First-principles data

Within SCC-DFTB (tight binding), Si in I-43m is found to have a direction-averaged hole mass m$_{h}$ (harmonic mean) of 1.414 m0. In the lab, Si (diamond, Fd-3m) shows a hole mass of 0.5 m_e (298 K).

Within DFT-PBEsol, a two-dimensional (2D) nanosheet of indium monotelluride (+2% biaxial strain in its plane) is found to have a direction-averaged hole mass m$_{h}$ (harmonic mean) of 2.518 m0, a ΔE vs. the undeformed cell of 4.554 meV/atom and an average in-plane stress (tensile positive) of 1.083 N/m.

Within DFT (r2SCAN), yttrium niobate in P$\bar{4}$m2 is found to have a direction-averaged hole mass m$_{h}$ (harmonic mean) of 1.413 m0.

ordered Ga$_{0.5}$Sc$_{0.5}$N in Cm was studied in DFT-PBE (remark: doubtful), where its direction-averaged hole mass m$_{h}$ (harmonic mean) equals 1.577 m0.

Within MS2, ceria (CeO$_{2}$) (+1% biaxial strain in the (111) plane) (remark: doubtful) is found to have a direction-averaged hole mass m$_{h}$ (harmonic mean) of 1.386 m0.

AlGa$_{2}$InO$_{6}$ in R3 (+3.38% shear strain between [0001] and [11-20]) was studied in DFT (r2SCAN) (remark: doubtful), where its direction-averaged hole mass m$_{h}$ (harmonic mean) equals 2.131 m0.

TiHfPb$_{2}$O$_{6}$ in P4mm (-2% biaxial strain in the (001) plane) was studied in SCAN, where its direction-averaged hole mass m$_{h}$ (harmonic mean) equals 0.510 m0, its ΔE vs. the undeformed cell equals 6.593 meV/atom and its average in-plane normal stress (+ tensile, − compressive) equals -3.768 GPa.

PbCdSTe in R3m (on the lattice of CdHgSTe) was studied in TPSS, where its direction-averaged hole mass m$_{h}$ (harmonic mean) equals 0.726 m0.

Within PBE+D3(BJ), ordered Cd$_{0.5}$Hg$_{0.5}$Br$_{2}$ in P$\bar{4}$m2 is found to have a direction-averaged hole mass m$_{h}$ (harmonic mean) of 0.758 m0.

Within PBE+D3(BJ), ordered Cd$_{0.5}$Zn$_{0.5}$Te in P$\bar{4}$m2 (+2.4% biaxial strain in the (110) plane, other dimensions held) is found to have a direction-averaged hole mass m$_{h}$ (harmonic mean) of 0.145 m0, a ΔE vs. the undeformed cell of 9.939 meV/atom and an average in-plane normal stress (+ tensile, − compressive) of 2.050 GPa.

Within DFT-PBE, ordered Ba$_{0.5}$Sr$_{0.5}$O in R$\bar{3}$m (-4.5% biaxial strain in the (0001) plane, other dimensions held) (remark: doubtful) is found to have a direction-averaged hole mass m$_{h}$ (harmonic mean) of 0.978 m0.

BaCaTi2O6 in Amm2 (constrained to the BaSrTi2O6 lattice) was studied in WC (remark: doubtful), where its direction-averaged hole mass m$_{h}$ (harmonic mean) equals 1.233 m0.

Within DFT (LDA), Al8As7Sb in Pm (-1.2% uniaxial strain along [010]) is found to have a direction-averaged hole mass m$_{h}$ (harmonic mean) of 0.282 m0.

B$_{2}$NP in Cm was studied in DFT-PBEsol, where its direction-averaged hole mass m$_{h}$ (harmonic mean) equals 0.391 m0.

Within DFT-PBEsol, Hg2Mg3S4Se in R3m (+2% biaxial strain in the (0001) plane, other dimensions held) (remark: doubtful: the gap is so narrow that the bands may be inverted) is found to have a direction-averaged hole mass m$_{h}$ (harmonic mean) of 0.159 m0.

Rb2KAsF6 in Fm-3m, cubic was studied in DFT (LDA), where its direction-averaged hole mass m$_{h}$ (harmonic mean) equals 1.868 m0.